Computed values

According to rev-vdW-DF2, the reaction Ir(cod)(Cp)* + O* → Ir(cyclo[CCHCHCHCH])(cod)* + OH* on Ir(211) (cod: 1,5-cyclooctadiene) (remark: the barrier may be far too high, as the path may not begin at the reactant's lowest pose) has a modulus of the imaginary harmonic frequency of the transition structure on a rigid slab of 1369 cm⁻¹. According to rev-vdW-DF2, the reaction Mo((CH3)3CN)2(N(CH3)2)2* → Mo((CH3)3CN)2(N(CH3)2)* + N(CH3)2* on Mo(110) precovered with 24.0 B per nm² (cell cross-section 1.75 nm^2) (remark: the search may have missed a lower arrangement of the layer) has a modulus of the imaginary harmonic frequency of the transition structure on a rigid slab of 246 cm⁻¹, a net QTAIM charge on the adsorbate in the transition state of -0.79 e and a ΔZPE‡ (forward) of -0.04 eV.